At the DFT-HSE06 level, vanadium incorporated on the tungsten sublattice (site 2 of 3) in trigonal Ta3W3C2N4 (P3m1) (8.33% V) shows a DOS within ~0.4 eV of EF of 0.088 states/eV per atom.
At the vdW-DF-cx level, rhombohedral Au6In5Bi (R32) shows a calculated energy band gap of 0.00 eV.
At the PET-MAD-S 1.6+D3(BJ) (machine-learned potential) level, orthorhombic Fr3KBrCl3 (Amm2) shows a formation enthalpy of -2.14 eV per atom.
According to PET-OMAD-S (machine-learned potential), orthorhombic Ag2CdSiS2Se2 (Fmm2) has a lowest Γ-point phonon frequency excluding acoustic modes (imaginary reported as negative) of 28.99 cm-1.
According to DFT-HSE06, orthorhombic Cs2Fe4Sb3P (Amm2) has a calculated energy band gap of 0.00 eV.
According to TM, tellurium incorporated on the selenium sublattice (Te(Se)) in 2H-NbSe2 (1 in 16) (remark: doubtful: it includes the strain energy of another functional's geometry) has a substitution energy E_sub of 0.68 eV.
At the DFT-r2SCAN level, a neutral Fe vacancy in LaFe3B4O12 (R32) (40-atom cell) (remark: not the ground state) shows a mean radial shift ⟨Δr⟩ of the defect's first neighbours (negative if inward) of 0.199 angstrom and a maximum host-atom displacement of 0.344 angstrom.
According to MS2, Nb substituting for Cu in θ-Al2Cu (I4/mcm) (25% Nb) has a DOS within ~0.4 eV of EF of 0.404 states/eV per atom.